{"formula": "gas-phase dissociation MeCH=NH⁺ → CH3CNH + H⁺", "case": "parent molecule: ethanimine", "xc": "ωB97M-V//ωB97X-D3(BJ)", "remark": "not checked against measurements", "0 K dissociation energy [eV]": 8.11}
{"formula": "gas-phase addition reaction Rh[MeC(NMe)2](CO) + H2O → RhH[MeC(NMe)2](OH)(CO)", "case": "Me-amd: N,N'-dimethylacetamidinate", "xc": "ωB97M-V//ωB97X-D3(BJ)", "remark": "this method missed its lab check on activation energies", "enthalpy barrier at 298 K with respect to the free reactants on the singlet potential energy surface [kJ/mol]": 21.7}
{"formula": "low-density a-InGaZnO4 (ρ = 5.53 g/cm³)", "case": "O atom (bonded to 3 In at 2.06 to 2.23 Å), defect-free, quenched sample 7", "xc": "r²SCAN with semicore states", "remark": "such values missed their lab check; a learned potential made the glass", "electric quadrupole coupling constant C_Q of the O-17 nucleus [MHz]": 4.46}
{"formula": "TiN (100), bare", "case": "reaction [C6H6N]* + Mo(NtBu)2(NMe2)2 → NMe2* + [C6H6N]Mo(NtBu)2(NMe2) (Mo(NtBu)2(NMe2)2 = bis(tert-butylimido)bis(dimethylamido)molybdenum) at a full inhibitor layer of aniline (bound by aniline → C6H6N* + ½ H2; 4.5 per nm²), 1.78 nm² cell, gas at 10 Pa", "xc": "transition-state theory on r²SCAN+rVV10", "remark": "not checked against measurements; from a constrained structure, not a true saddle; its electronic state is in doubt; the final products' energy is unknown; with estimated vibrations", "log10(net TOF / s⁻¹) at 150 °C, without competing reactions": -67.9, "log10(net TOF / s⁻¹) at 250 °C, without competing reactions": -56.4, "log10(net TOF / s⁻¹) at 350 °C, without competing reactions": -48.5}
{"formula": "gas-phase EI fragmentation pathway SiH2(NiPr2) + e⁻ → [SiH2]⁺ + NiPr2 + 2e⁻", "xc": "CCSD(T)//ωB97X-D3(BJ)", "remark": "not checked against measurements", "0 K thermochemical threshold energy [eV]": 12.01}
{"formula": "quartz (SiO2)", "sg": "#154", "case": "substitutional boron impurity at the silicon site, in its lowest form at each charge", "xc": "r²SCAN", "remark": "not checked against measurements", "ε(0/−1) − Ev [eV]": 1.08, "∂(ε(0/-1) − E_VBM)/∂P [meV/GPa]": -51, "d(EC − ET)/dp, 0/-1 level [meV/GPa]": 144}
{"formula": "diamond cubic Si", "sg": "#227", "case": "substitutional gallium dopant adjacent to an iron interstitial defect, charge 0, spin 3/2, about C3v symmetry, nucleus: Si with 1 Ga at 2.33 Å and 3 Si at 2.34 Å, 4.82 Å from the atom with the most spin", "xc": "PBEsol on HSE06 geometries", "∫(ρ↑ − ρ↓) dV over the atom's Voronoi cell [electrons]": 0.035}
{"formula": "dissociation of adsorbed CH3NH into CH2NH* and H* on Al-terminated RuAl(100)", "xc": "rev-vdW-DF2", "C-H bond length in the transition state (breaking bond) [Å]": 1.92, "rigid-slab imaginary frequency at the first-order saddle point, given as a positive number [1/cm]": 400, "net charge on the adsorbate at the saddle point (Bader partitioning) [e]": -0.97, "ZPVE correction to the forward barrier height [eV]": -0.17}
{"formula": "the reaction CHCHCCHCHC* + O* → CCHCHCCHC* + OH* on Ru(10-11)", "xc": "RPBE//rev-vdW-DF2", "barrier height from the separately adsorbed reactants [eV]": 1.54}
{"formula": "gas-phase reaction CH2CHI → C2H2 + HI", "xc": "r²SCAN-D4//PBE0-D3(BJ)", "remark": "the same calculation in ωB97M-V missed its lab check on main-group barriers", "single-step activation enthalpy at 298 K [kJ/mol]": 235.2}
{"formula": "gas-phase dissociative ionization e⁻ + SbCl2(OMe) → SbCl2 + OCH3⁺ (rearranged) + 2 e⁻", "xc": "r²SCAN-D4//ωB97X-D3(BJ)", "remark": "not checked against measurements", "0 K thermochemical threshold energy [eV]": 10.37}
{"formula": "polar orthorhombic (Pca2_1) HfO2, Y on 6.25% of cation sites, Sc on 6.25% of cation sites, compensating O vacancies on 3.12% of O sites", "case": "stress-free, one quasi-random Hf28Y2Sc2O62 cell, uniform polarization reversal with oxygen crossing the cation planes, through Pbcm", "xc": "r²SCAN+rVV10", "average volume per cation in the transition-state structure [Å³]": 32.85, "calculated energy gap (at the transition state) [eV]": 3.83}
{"formula": "MoO2Cl2* dissociation to MoOCl2* + O* on H/Mo(321) with 10.8 H atoms/nm²", "case": "1.11 nm² cell", "xc": "r²SCAN+rVV10//rev-vdW-DF2", "remark": "the same calculation in rev-vdW-DF2 missed its lab check on clean surfaces' barriers; the layer rearranges into a higher form than its reference, and a lower one may exist", "ETS relative to the gas-phase reactant [eV]": -4.53, "change in transition-state energy from the clean surface, with both energies relative to the gas [eV]": 2.04}
{"formula": "N2* → 2 N* on Si-terminated tetragonal MoSi2(112)", "xc": "rev-vdW-DF2", "remark": "the surface itself rearranges", "dTS(N–N) of the breaking bond [Å]": 1.85, "rigid-slab imaginary frequency at the first-order saddle point, given as a positive number [1/cm]": 428, "net charge on the adsorbate at the saddle point (Bader partitioning) [e]": -2.71, "ZPVE correction to the forward barrier height [eV]": -0.02}
{"formula": "migration of atomic nitrogen into the Al-terminated (001) face of θ-phase CuAl2", "case": "the most weakly bound atom of an adsorbed layer of 5.5 N atoms/nm² (4 per cell), with the others left on the surface, from its most stable site on the surface to that up to 2.15 Å deep", "xc": "r²SCAN+rVV10 on rescaled rev-vdW-DF2 geometries", "remark": "not checked against measurements; the saddle leads to a state with a displaced host atom", "overall activation barrier Ea (not ZPE-corrected) [eV]": 1.91}
{"formula": "monoclinic HfO2", "case": "substitutional sulfur impurity at the oxygen site adjacent to a substitutional strontium impurity at the hafnium site, charge +4, at a 3-fold site of O, C1 symmetry, local vibrational mode: the highest of 3, mainly a stretch of O-S", "xc": "PBEsol at r²SCAN's lattice", "remark": "its lab check passed, but had no case like this", "harmonic vibrational wavenumber [1/cm]": 909}
{"formula": "bare W(110) surface", "case": "dimethylbis(methylcyclopentadienyl)hafnium adsorbed, 1.13 nm² cell", "xc": "r²SCAN+rVV10", "remark": "crowded by its periodic images; the adsorbed molecule has a nearly broken bond", "molecular E_ads, negative for exothermic adsorption [eV]": -2.78}
{"formula": "*CH3CH(CH3)NCHCNC(CH2)CH2 → *CH3CH(CH2)NCHCNC(CH2)CH2 + *H over Ni(111)", "xc": "harmonic transition-state theory on r²SCAN+rVV10//rev-vdW-DF2", "remark": "the same calculation in rev-vdW-DF2 missed its lab check on barriers; its magnetic state may differ from rev-vdW-DF2's", "log10 k_fwd (s⁻¹) at 200 °C": 5.9, "log10 k_fwd (s⁻¹) at 300 °C": 7.0, "log10 k_fwd (s⁻¹) at 400 °C": 7.9, "log10 of the reverse rate constant in s⁻¹ at 300 °C, per site at unit coverages": 6.5}
{"formula": "amorphous Al2O3 surface bearing 7.2 OH groups per nm²", "case": "reaction Hf(MeCp)2Me(OMe) → Hf(MeCp)2(OMe)* + Me* (Hf(MeCp)2Me(OMe) = methoxo(methyl)bis(methylcyclopentadienyl)hafnium), 2.22 nm² cell, gas at 10 Pa", "xc": "transition-state theory on rev-vdW-DF2//r²SCAN+rVV10", "remark": "this method missed its lab check on sticking probabilities; includes a rearrangement of the surface; one patch of a glass that a learned potential made; other bonds change too; the product can fall back, so it assumes a further step that takes 1 s; the slab has a lower form; with estimated vibrations", "log10(net TOF / s⁻¹) at 150 °C, without competing reactions": -13.5, "log10(net TOF / s⁻¹) at 250 °C, without competing reactions": -14.5, "log10(net TOF / s⁻¹) at 350 °C, without competing reactions": -15.2, "log10(net TOF / s⁻¹) at 450 °C, without competing reactions": -15.7}
{"formula": "a-In–Ga–Zn–O with cation ratio In:Ga:Zn = 5:1:3", "case": "In atom (bonded to 6 O; 3.81 Å from the defect) at an O vacancy holding one H (charge -1; as H on metal; the missing O was bonded to 3 In and 1 Zn; nearest metals In at 1.7 Å, Zn at 2.1 Å, In at 2.5 Å, In at 2.6 Å and In at 3.4 Å)", "xc": "LAK on r²SCAN geometries", "remark": "such values missed their lab check, which had only other elements; a learned potential made the glass; it may ionize in a larger cell; metals trap two of the electrons, and in HSE06 such forms are almost never as stable as charge +1", "¹¹⁵In nuclear quadrupole coupling constant (C_Q) [MHz]": -103}
{"formula": "bare Cu2O(111)", "case": "ordered monolayer of the phosphonic acid C12H11O3P (R-PO(OH)2 → RPO3H* + H*, R = biphenyl-4-yl, H* on a surface anion), 3.23 molecules per nm², 1 per cell", "xc": "BEEF-vdW on rev-vdW-DF2 geometries", "remark": "this kind of calculation missed its lab check; such changes were mostly too negative; a non-stoichiometric surface may be more stable; includes a rearrangement of the surface", "ΔΦ (vacuum level shift, no band bending) [eV]": -0.79}
{"formula": "bare GaN(10-10)", "case": "recoil ejection of N from the surface, kick 50° from the outward normal at a random open azimuth to the N atom, which has 3 N-Ga bonds to the surface and is outermost, 0.99 nm² cell at 0 K", "xc": "r²SCAN molecular dynamics", "remark": "not checked against measurements; it probably has to squeeze past another atom; from the kinematics of one elastic head-on hit from behind, so not a sputtering threshold", "lowest helium ion kinetic energy that can impart the threshold recoil [eV]": 11.9, "lowest neon ion kinetic energy that can impart the threshold recoil [eV]": 8.49, "lowest argon ion kinetic energy that can impart the threshold recoil [eV]": 10.7, "lowest krypton ion kinetic energy that can impart the threshold recoil [eV]": 16.7, "lowest xenon ion kinetic energy that can impart the threshold recoil [eV]": 23.6, "knock-on threshold (incident electron energy) [keV]": 50.0}
{"formula": "V_O-2H complex in a-InGaO with In:Ga = 3:1", "case": "mean over sites", "xc": "DD-PBE0 + transition-state theory with r²SCAN prefactors", "remark": "a learned potential made the glass; not checked against measurements; only 4 of 8 sites gave a value; a larger cell would probably lower r2SCAN's barrier at most sites", "common logarithm of the lowest-barrier rate per second for two H on metal sites combining into H2, q = 0, 100 °C": -2.7, "common logarithm of the lowest-barrier rate per second for two H on metal sites combining into H2, q = 0, 250 °C": 1.9, "common logarithm of the lowest-barrier rate per second for two H on metal sites combining into H2, q = 0, 400 °C": 4.5}
{"formula": "the gas-phase dissociative electron attachment e⁻ + SnO → Sn⁻ + O", "xc": "B2GP-PLYP-D3(BJ)//ωB97X-D3(BJ)", "remark": "not checked against measurements", "0 K thermochemical threshold energy [eV]": 4.39}